Calculated properties

Formula; Symmetry; Case; Functional; Result
V3Nb2Ta2N7; C2/m; +1.2% isotropic strain within the (001) plane; DFT-r2SCAN; "density of states within about 0.4 eV of the Fermi level 0.537 states/eV per atom; energy relative to the unstrained cell 3.217 meV/atom; mean in-plane stress, positive in tension 4.309 GPa"
Ga4TeSeS2; -; nanosheet, ε_biax = +4% in plane; r2SCAN+D3(BJ); theoretical smallest direct gap 1.791 eV